Task: estimate the MS-PBEl result for LaPtAuPb2 (P4/nmm).
Answer: formation energy -0.56 eV per atom

Task: estimate the SOGGA11 result for NbTa2W8 (C2/m) (remark: doubtful: it includes the strain energy of another functional's geometry).
Answer: formation energy -0.07 eV per atom